At the r2SCAN+U+rVV10 level, Tl2La2Ti3O10 (I4/mmm) shows a magnetic moment per atom of 0.00 μB per atom.
According to HSE, MoSc2O6 (P42/mnm) has an average volume per atom of 11.6 Å3/atom.
According to r2SCAN+D4, LiOH (P4/nmm) has an exfoliation energy (E_exf) of 17.8 meV/Å^2 and a non-dispersion part of the exfoliation energy of 12.0 meV/Å^2.
At the HSEsol level, InSc17Te9S18 (Imm2) shows a calculated bandgap of 1.50 eV.
At the r²SCAN level, Ti2ON (R-3m) shows a ρ_calc of 5.39 g cm⁻³, an energy relative to the most stable decomposition products of 39 meV atom⁻¹, a cohesion energy of 6.58 eV/atom and a D(EF) of 0.41 per eV per atom.
At the r2SCAN+rVV10 level, CuLuO2 (01-12) (R-3m) (against: GaAs) shows a depth of the valence band maximum below the vacuum level in semilocal DFT of 4.86 eV and an electron affinity (semilocal DFT) of 2.20 eV.
At the r2SCAN with spin-orbit coupling level, Pt2CsTe3 (R-3m) shows a r2SCAN+SOC band gap of 0.59 eV.
At the r²SCAN level, Sc2Mg2O5 (Cmcm) shows an energy relative to the most stable decomposition products of 73 meV atom⁻¹.
At the r2SCAN+rVV10 level, SrNdSbS4 (Pnma) shows an E_f of -1.71 eV/atom.
At the RPBE level, Sn2Pd (111) (Fm-3m) (slab: large) shows a ΔE_C (RPBE) of 4.43 eV, a CH3 adsorption energy (RPBE) of 0.90 eV and an energy of adsorption of C minus that of CH3 using the Hammer–Hansen–Nørskov revised PBE (RPBE) functional of 3.53 eV.
At the r²SCAN level, In3AlN4 (P3m1) shows an average volume per atom of 14.3 Å3/atom.
According to r²SCAN, Al6Mg4O12Se (I-43m) has a magnetic moment per atom of 0.00 μB per atom.